{"compound": "rutile-type TiO2 with 2 Si substituted for Ti per 8 formula units", "system": "SG Cm, 1 SQS cell, unstressed, ideal-rutile axes a ≤ b", "method": "PBEsol on r2SCAN+rVV10 geometries", "remark": "not checked against measurements", "average Born effective charge of O along the a axis [e]": -2.67, "site-averaged b-axis Born effective charge of oxygen [e]": -2.67, "mean O Born charge Z* parallel to the c axis [e]": -3.22}
{"compound": "transition state of the gas-phase reaction Hf(CH3)2Cp2 + B(OH)(OSiH3)2 → Hf(OB(OSiH3)2)(CH3)2Cp + CpH", "system": "singlet path; second reactant: a molecular model of boron's hydroxyl; surface modeled: silica", "method": "ωB97X-D3(BJ)", "H-C distance (forming bond) [Å]": 1.39, "H–C Mayer bond order (forming bond)": 0.52}
{"compound": "transfer of the cyclopentadienyl ring from adsorbed CpAl(CH3CH(CH2)CH3)2 to the Al/Ni-terminated NiAl(110) surface to leave adsorbed Al(CH3CH(CH2)CH3)2", "method": "harmonic transition-state theory on r2SCAN+rVV10//rev-vdW-DF2", "remark": "the same calculation in rev-vdW-DF2 missed its lab check on barriers; no saddle, as the path falls straight to the products", "log₁₀ of the forward rate constant k_f (s⁻¹) at 200 °C": 13.0, "log₁₀ of the forward rate constant k_f (s⁻¹) at 300 °C": 13.1, "log₁₀ of the forward rate constant k_f (s⁻¹) at 400 °C": 13.1, "common logarithm of the rate constant of the back reaction in s⁻¹ per site, at 300 °C and unit coverages": 5.3, "log10 of the probability of reaction per surface impingement from the gas at 300 °C": 0.0}
{"compound": "pristine Al(111)", "system": "surface Al atom (bonded to 9 Al, and to Mo of the adsorbate; level with the adsorbate-free surface's top heavy atom) beside the adsorbed product of the step MoOCl4 → MoOCl3* + Cl*, adsorbate coverage of 0.91 per nm²", "method": "PBEsol ΔSCF on r2SCAN+rVV10 geometries", "remark": "its lab check passed, but had no case like this; the product may have lower forms", "Al 2p3/2 BE (vs. E_F, one-point calibration to experiment) [eV]": 72.45, "Al 2p3/2 relative binding energy (substrate line set to zero) [eV]": -0.19}
{"compound": "gas-phase dissociative ionization e⁻ + Al(OMe)2 → Al(OMe)⁺ + OCH3 + 2 e⁻", "method": "B2GP-PLYP-D3(BJ)//ωB97X-D3(BJ)", "remark": "not checked against measurements", "0 K thermochemical threshold energy [eV]": 11.39}
{"compound": "dissociative electron attachment to gas-phase SnCl4(PH3) producing SnCl4⁻ and PH3", "method": "ωB97M-V//ωB97X-D3(BJ)", "remark": "not checked against measurements", "0 K thermochemical threshold energy [eV]": -2.38}
{"compound": "amorphous InGaZnO4", "system": "hydroxyl's O at interstitial H (charge +1)", "method": "DFT-r2SCAN", "remark": "such values missed their lab check; a learned potential made the glass; some sites aren't minima in HSE06; some sites include a lasting rearrangement of the glass", "mean abs(C_Q) of ¹⁷O bonded to 2 In and 1 Ga (6 sites) [MHz]": 5.15, "mean abs(C_Q) of ¹⁷O bonded to 2 In and 1 Zn (4 sites) [MHz]": 4.67, "size of the quadrupole coupling C_Q of ¹⁷O (mean over the 3 sites where it's bonded to 3 In) [MHz]": 5.82, "mean abs(C_Q) of ¹⁷O bonded to 1 In and 1 Ga (8 sites) [MHz]": 5.78, "size of the quadrupole coupling C_Q of ¹⁷O (mean over the 8 sites where it's bonded to 1 In, 1 Ga and 1 Zn) [MHz]": 5.36, "mean abs(C_Q) of ¹⁷O bonded to 1 In and 1 Zn (4 sites) [MHz]": 6.26}
{"compound": "180° domain wall on (110) in ferroelectric orthorhombic Pca2_1 Hf0.5Zr0.5O2 with N substituted for O at the wall", "system": "with the tetragonal pattern reversed and the polar layers in register, cations ordered in planes that alternate along c, charge -1, defect at (0.25, 0.25, 0.25) of the non-polar parent's cell, 4-fold O site, one defect per 74 Å² of wall, wall moving with oxygen crossing the cation plane", "method": "PBEsol on r2SCAN+rVV10 geometries", "remark": "not checked against measurements; depends on the cell's width", "energy barrier for moving the defect-free domain wall over the same wall area [eV]": 0.256}
{"compound": "amorphous Ga2O3 (a-Ga2O3)", "system": "O atom (of a hydroxyl; neighbours Ga at 1.94 Å (which has 5 O); H at 0.971 Å; 0.97 Å from the defect) at interstitial H (charge -1; as a hydroxyl; nearest metals Ga at 2.6 Å, Ga at 2.6 Å, Ga at 2.8 Å, Ga at 2.9 Å and Ga at 3.1 Å)", "method": "LAK on r2SCAN geometries", "remark": "such values missed their lab check; a learned potential made the glass; metals trap two of the electrons, and in HSE06 such forms are almost never as stable as charge +1; includes a lasting rearrangement of the glass; the sign means little, as η is near 1", "¹⁷O quadrupole coupling constant (C_Q) [MHz]": -6.67, "η (EFG)": 0.81}
{"compound": "Si3Ge:Bi (P-4m2, 12.5% of Ge sites, [Bi] = 1.5×10²¹ cm⁻³)", "system": "atomically ordered alloy, neutral dopants on a regular lattice, r2SCAN cell of the dopant-free crystal, SOC off", "method": "HSE06 on r2SCAN geometries", "remark": "this method missed its lab check; the Fermi level is uncertain; the sampled k-points may miss some valleys", "E_F − E_V [eV]": 1.257}
{"compound": "dissociative electron attachment to gas-phase BCl2Br yielding Cl⁻ and BClBr", "method": "r2SCAN-D4//ωB97X-D3(BJ)", "remark": "not checked against measurements", "0 K thermochemical threshold energy [eV]": 1.34}
{"compound": "CoCp2 adsorbed on Mo(110), with half a layer of O in threefold hollows (2×1)", "system": "coverage 0.89 per nm², intact", "method": "vdW-DF2", "remark": "not checked against measurements", "ΔE_ads (negative means binding) [eV]": -1.10}
{"compound": "HCl on the Al/Sc-terminated (111) surface of Al3Sc", "method": "r2SCAN+rVV10//rev-vdW-DF2", "remark": "the same calculation in rev-vdW-DF2 missed its lab check; some starts fell apart, so it may be short-lived", "binding energy to the surface (negative if bound) [eV]": -0.39}
{"compound": "dissociative (e, 2e) ionisation of an isolated Zn(allyl) molecule into allyl⁺ and atomic zinc", "method": "CCSD(T)//ωB97X-D3(BJ)", "remark": "not checked against measurements", "0 K thermochemical threshold energy [eV]": 8.24}
{"compound": "third transition state for Si–N bond cleavage by aqueous H3PO4 in the silicon nitride cluster model Si(NH2)2F-N(SiH3)2", "system": "3 further explicit waters, etchant at 1 mol/L, associative path; at this point: Si-O forms", "method": "ωB97M-V/SMD//B3LYP-D4", "Wiberg bond index (WBI) for the Si-N bond to the departing group": 0.73, "IAO charge on the central Si atom [e]": 1.85, "charge of the departing N atom in the intrinsic atomic orbital basis [e]": -1.34, "Wiberg index of the developing Si···O bond": 0.04}
{"compound": "an adatom of Cl on free-standing monolayer antimonene (buckled honeycomb)", "method": "dielectric-dependent range-separated hybrid r2SCAN", "remark": "such values missed their lab check", "(+/0) donor level above the valence band [eV]": 0.66, "(+/0) donor level below the conduction band [eV]": 1.87, "ε(+1/0) vs. vacuum [eV]": -4.97, "(0/−) acceptor level above the valence band [eV]": 1.12, "(0/−) acceptor level below the conduction band [eV]": 1.40, "ε(0/-1) vs. vacuum [eV]": -4.50}